## Li2MnSe2 in Fdd2, #43
r2SCAN+rVV10 results
mean atomic volume: 20.8 Å³/atom

## Cs2O in Pbcn, #60
r2SCAN+rVV10 results
mass density: 5.12 g/cm3
energy relative to competing phases: 52 meV atom⁻¹
energy of cohesion: 2.61 eV/atom
experiment: Cs2O (CdI2 type): cohesive energy = 173 kcal/mol; Cs2O (R-3m): density = 4.65 g/cm³

## Co3VO6 in R3, #146
r2SCAN+U results
mean atomic volume: 9.7 Å³/atom

## CoPtO4 in P2/m
DFT-r2SCAN results
mean atomic volume: 9.6 Å³/atom

## epsilon-Ag2V4O11 in C2/m, #12
r2SCAN+U results
net spin moment: 0.00 Bohr magnetons per atom

## CaBeSiO4 in P21/c, #14
DFT-r2SCAN results
mean atomic volume: 10.7 Å³/atom

## CdScInS4 in Imma
DFT-r2SCAN results
r2SCAN-calculated ε_inf: 6.48

## Cs2As4O7 in C2, #5
DFT-HSE06 results
computed band gap Eg: 4.55 eV

## BaY3H6 in P4mm, #99
DFT-r2SCAN results
mass density: 4.21 g/cm3
energy relative to competing phases: 51 meV atom⁻¹
energy of cohesion: 3.51 eV/atom
electronic density of states at the Fermi level N(EF): 0.29 per eV per atom

## Ti3PbBi2 in P-6m2
DFT-r2SCAN results
mass density: 9.06 g/cm3
energy of cohesion: 3.78 eV/atom
electronic density of states at the Fermi level N(EF): 0.761 per eV per atom

## Mg2CdBi2 in R3m
DFT-r2SCAN results
mass density: 5.97 g/cm3
energy of cohesion: 1.97 eV/atom
electronic density of states at the Fermi level N(EF): 0.087 per eV per atom

## Cs3CuO3 in C2/m, #12
DFT-r2SCAN results
mean atomic volume: 22.6 Å³/atom

## In(OH)2F in Cc, #9
r2SCAN+rVV10 results
formation enthalpy: -1.70 eV/atom

## Mg(IO3)2 in P3, #143
HSE06+D3 results
computed band gap Eg: 4.93 eV

## Th2N2Te in I4/mmm
DFT-PBE results
net spin moment: 0.00 Bohr magnetons per atom

## CsNa2Lu3F12 in P3, #143
DFT-PBE results
net spin moment: 0.00 Bohr magnetons per atom

## CaBi2Te4 in R-3m, #166
HSE06 with spin-orbit coupling results
computed band gap Eg: 0.31 eV

## Li2CrVO4 in P2/m, #10
r2SCAN+U results
mean atomic volume: 8.8 Å³/atom

## Mg2NI in I-42d, #122
DFT-r2SCAN results
mean atomic volume: 21.5 Å³/atom

## Cs2AgNbS4 in I-4, #82
r2SCAN+rVV10 results
formation enthalpy: -1.16 eV/atom

## UCo2B2 in I4/mmm, #139, non-spin-polarized
DFT-r2SCAN results
mass density: 11.42 g/cm3
energy of cohesion: 5.79 eV/atom
electronic density of states at the Fermi level N(EF): 0.382 per eV per atom

## thortveitite-type Mg2As2O7 in C2/m
DFT-r2SCAN results
B0: 116 GPa

## RbHg3 in P63/mmc, #194, non-spin-polarized
DFT-r2SCAN results
mass density: 8.61 g/cm3
energy of cohesion: 0.77 eV/atom
electronic density of states at the Fermi level N(EF): 0.51 per eV per atom

## Sn2P2S6 in P-31c, #163
DFT-HSE06 results
computed direct gap Eg^dir: 1.83 eV

## Nb2OsB2 in P4/mnc, #128
DFT-r2SCAN results
B p partial density of states at the Fermi level: 0.038 per eV per atom of any kind

## Li2ScAlO4 in P2/m, #10
DFT-r2SCAN results
net spin moment: 0.00 Bohr magnetons per atom

## Ba3SbBO3 in P63/mmc, #194
DFT-PBE results
computed band gap Eg: 1.66 eV

## Ba2TaIrSe6 in P-3m1, #164
DFT-r2SCAN results
mass density: 7.01 g/cm3
energy relative to competing phases: 56 meV atom⁻¹
energy of cohesion: 4.79 eV/atom

## NbCoRhAl in F-43m
DFT-r2SCAN results
largest atomic magnetic moment: 1.66 μ_B
Js: 0.41 T
absolute spin polarisation at the Fermi level: 99 %
energy advantage of parallel spin alignment over the best alternative arrangement: 32 meV per magnetic atom

## Li3RuO4 in P2/c
DFT-r2SCAN results
mass density: 4.35 g/cm3
energy of cohesion: 4.61 eV/atom

## CuRuO2 in R-3m, #166
DFT-r2SCAN results
net spin moment: 0.25 Bohr magnetons per atom

## Ag5BiSe4 in P2/m, #10
r2SCAN+D4 results
net spin moment: 0.00 Bohr magnetons per atom